First-principles data

According to DFT-r2SCAN, germanium impurity at the (11-24)[1-100] symmetric tilt boundary in hexagonal close-packed ruthenium (Ru-site substitution at the site of greatest compression, GB area per solute 0.65 nm²) (remark: this method missed its lab check) has a ΔE_seg (bulk Ru substitutional reference, negative = exothermic segregation) of -0.17 eV.